bixbyite In<sub>2</sub>O<sub>3</sub> in Ia-3, Ge<sub>In</sub>-N<sub>O</sub>, charge +1, spin 1/2, on the In site with 6 O at a mean 2.18 Å, about C1 symmetry, nucleus: In with 6 O at 2.12 to 2.29 Å, 4.06 Å from the atom with the most spin by hybrid DFT (HSE06) (remark: this charge is never the stable one; the sign means little, as η is near 1) => ¹¹⁵In nuclear quadrupole coupling constant -139 MHz, electric field gradient asymmetry parameter 0.95
InGaZnO<sub>4</sub> in P2/m, S<sub>O</sub>, Ga and Zn ordered in rows, charge +1, spin 1/2, on the O site with 2 Ga and 2 Zn at a mean 2.03 Å, about Cs symmetry, nucleus: In with 6 O at 2.14 to 2.24 Å, 4.64 Å from the atom with the most spin, mean of 2 alike by DD-PBE0 on HSE06 geometries (remark: this charge is never the stable one) => ¹¹⁵In nuclear quadrupole coupling constant 201 MHz, atomic spin population (Voronoi partitioning) 0.000 electrons